Computed values

monoclinic CaAsP (Pm), at a temperature of 600 K
functional: DFT-r2SCAN
κ-weighted median phonon group velocity for transport along the most conductive direction: 2.2 km/s
median relaxation time τ of the heat carriers in the direction of maximum thermal conductivity: 2.5 ps